| Formula | Space group | System | Functional | Remark | Result |
|---|---|---|---|---|---|
| H4Si2C2OF2 | Imm2 | - | HSE06 | - | calculated band gap 6.60 eV |
| Cs5As3O10 | C2/c | - | DD-r2SCANH with spin-orbit coupling | - | calculated band gap 7.59 eV |
| orthorhombic CsTi16Sb18 | Pmm2 | nonmagnetic calculation | r2SCAN+rVV10 | - | volume 24.6 Å³ per atom |
| triclinic Na8GaAl4HSi6BO26F | P1 | (010)-oriented surface | r2SCAN | may be polar | surface energy 1.33 J/m² |
| orthorhombic Ag2GeO3 | Pbcm | - | r2SCAN | - | magnetic moment 0.00 μB per atom |
| triclinic Sc18Hf4Zn41 | P1 | - | r2SCAN | - | density 6.46 g/cm³; energy above competing phases 25 meV/atom; cohesive energy 2.87 eV/atom; states at Fermi level 0.54 per eV per atom |
| hexagonal BaHfSi3O9 | P6_3 | - | r2SCAN | - | calculated band gap 5.64 eV |
| In2Ga2O3(AsO4)2 | P321 | - | r2SCAN+rVV10 | - | density 5.55 g/cm³; energy above competing phases 184 meV/atom; cohesive energy 4.50 eV/atom |
| tetragonal IrTaO4 | P-42_1m | - | r2SCAN | - | formation energy -2.08 eV per atom |
| trigonal HfGe2N4 | P-3m1 | - | r2SCAN | - | shear modulus 81 GPa; Young's modulus 190 GPa |
| orthorhombic Ba3(O2)4 | Pmma | - | r2SCAN | - | formation energy -1.67 eV per atom |
| tetragonal Ti11Mo5N15 | P4mm | - | r2SCAN | - | shear modulus 177 GPa; Young's modulus 446 GPa |
| orthorhombic CaIn2S4 | Cccm | - | r2SCAN | - | bulk modulus 40 GPa |
| YCd(OH)3Cl2 | P21/m | (001) surface | r2SCAN+rVV10 | - | semilocal ionisation energy 8.23 eV; semilocal electron affinity 6.47 eV |
| orthorhombic Rb5Sc4O8 | Cmmm | - | r2SCAN+rVV10 | - | formation energy -2.72 eV per atom |
| monoclinic Sr32Ge7RuN32 | C2 | - | r2SCANh | - | calculated band gap with spin-orbit coupling 0.66 eV |
| ZnScGaTiO6 | P-1 | - | r2SCAN, of the electrons alone, at long wavelengths | - | birefringence 0.125; refractive index 2.089 |
| tetragonal Sr3AlO4F | I4/mcm | - | r2SCAN | - | volume 14.1 Å³ per atom |
| orthorhombic Gd3AlS6 | Cmc2_1 | - | HSE06 | - | calculated least direct gap 3.13 eV; calculated band gap with spin-orbit coupling 3.10 eV |
| trigonal PdPtIn2 | P-3m1 | - | r2SCAN | - | shear modulus 24 GPa; Young's modulus 68 GPa |
| rhombohedral LiBiO3 | R-3 | - | r2SCAN+rVV10 | - | formation energy -1.35 eV per atom |
| monoclinic Na2Ge3P3 | C2/m | - | r2SCAN | - | density 3.28 g/cm³; energy above competing phases -21 meV/atom; cohesive energy 3.32 eV/atom |
| Ta4HgSe | Pmma | - | r2SCAN+rVV10 | - | volume 18.7 Å³ per atom |
| monoclinic Zr3N4 | P2_1/m | (001)-oriented surface | r2SCAN | - | work function 4.73 eV |